DFT results

Task: estimate the DFT (r2SCAN) result for Ta<sub>2</sub>NbIn [P4/mmm].
Answer: abs. cross section per particle volume (small sphere in water, 400–700 nm) 10 μm²/μm³ and abs. cross section per particle volume (small sphere in water, 700–1350 nm) 3.7 μm²/μm³

Task: estimate the DFT (r2SCAN) result for Sc<sub>3</sub>Cu<sub>2</sub>Ga<sub>2</sub> [Immm].
Answer: abs. cross section per particle volume (small sphere in water, 400–700 nm) 24 μm²/μm³ and abs. cross section per particle volume (small sphere in water, 700–1350 nm) 5.3 μm²/μm³

Task: estimate the r2SCAN+rVV10 result for BiSb<sub>3</sub> [Pmm2].
Answer: abs. cross section per particle volume (small sphere in water, 400–700 nm) 6.4 μm²/μm³ and abs. cross section per particle volume (small sphere in water, 700–1350 nm) 1.6 μm²/μm³

Task: estimate the DFT (r2SCAN) result for CaYCuZn [F-43m].
Answer: abs. cross section per particle volume (small sphere in water, 400–700 nm) 28 μm²/μm³ and abs. cross section per particle volume (small sphere in water, 700–1350 nm) 8.2 μm²/μm³

Task: estimate the DFT (r2SCAN) result for Ag<sub>2</sub>Au<sub>8</sub>Sn [C2/m].
Answer: abs. cross section per particle volume (small sphere in water, 400–700 nm) 26 μm²/μm³ and abs. cross section per particle volume (small sphere in water, 700–1350 nm) 1.9 μm²/μm³

Q: What does DFT (r2SCAN) give for Ni3Zn2Sb [P-3m1]?
A: The abs. cross section per particle volume (small sphere in water, 400–700 nm) is 21 μm²/μm³ and the abs. cross section per particle volume (small sphere in water, 700–1350 nm) is 9.4 μm²/μm³.

Task: estimate the DFT (r2SCAN) result for LaAuZn<sub>2</sub>Al [Imm2].
Answer: abs. cross section per particle volume (small sphere in water, 400–700 nm) 20 μm²/μm³ and abs. cross section per particle volume (small sphere in water, 700–1350 nm) 5.5 μm²/μm³

Task: estimate the DFT (r2SCAN) result for AgAuZn<sub>3</sub> [Cmcm].
Answer: abs. cross section per particle volume (small sphere in water, 400–700 nm) 12 μm²/μm³ and abs. cross section per particle volume (small sphere in water, 700–1350 nm) 2.6 μm²/μm³